Simulation summary

hybrid DFT (HSE06) predicts that Au6AgPd (Cmmm) (on the lattice of Au6LiAg) has a DOS within ~0.2 eV of E$_{F}$ of 0.265 states/eV per atom. hybrid DFT (HSE06) predicts that Ga2Al2N3P (P3m1) (+0.8% biaxial strain in the (0001) plane) has a DOS within ~0.2 eV of E$_{F}$ of 0.018 states/eV per atom, an E$_{strained}$ − E$_{unstrained}$ of 1.652 meV/atom and a mean in-plane stress (negative in compression) of 2.610 GPa. PBEsol+SOC predicts that LaAuZnGa2 (I-4m2) (on the lattice of LaCuZnGa2) has a DOS within ~0.2 eV of E$_{F}$ of 0.359 states/eV per atom. MS-B86bl predicts that AlNi$_{7}$ (I4/mmm, tetragonal) ((100) in-plane biaxial strain of +0.75%) has a DOS within ~0.2 eV of E$_{F}$ of 0.945 states/eV per atom, a spin polarization near E$_{F}$ of -54.66 % and a largest local magnetic moment (spin contribution) of 0.683 Bohr magnetons.